Crystal, Space group, Case, Functional, Result, experimental value
monoclinic AlGaCu2O4, C2/m, -, DFT-PBE, volume per atom 11 Å³/atom, -
fluorite-type platinum dialuminide, Fm-3m, -, DFT (r2SCAN), a 5.904 Å; mass density 8.037 g/cm^3; average nearest-neighbour interatomic distance 2.557 Å, "a = 5.92 Å (cF12), density 7.963 g/cm³ (X-ray)"
nickel monoselenide, -, nanosheet, DFT-PBEsol, a 3.797 Å; average nearest-neighbour interatomic distance 2.308 Å; vertical height h between the lowest and highest atoms 2.625 Å; shortest Ni nearest-neighbour distance 2.308 Å; maximum first-shell bond length around nickel 2.685 Å, -
orthorhombic Sn2AuSb2, Aea2, -2% biaxial strain parallel to (001), optB88-vdW, computed Eg 0.0 eV, -
monoclinic InSc2YN4, P2/m, -, MACE-MPA-0 (machine-learned potential), heat of formation -1.3 eV atom⁻¹, -
A15 PtTi3, -, -, PET-OMat-S (machine-learned potential), heat of formation -0.7 eV atom⁻¹, -
Ge3C, P3m1, -, AM05, heat of formation 0.6 eV atom⁻¹, -
theta-Al2O3, C2/m, -, mBJ, computed Eg 6.5 eV, band gap 7.4 eV (θ)